DFT results

Task: estimate the r²SCAN+U result for Ga3MoO6 (space group Cm).
Answer: heat of formation -2.11 eV atom⁻¹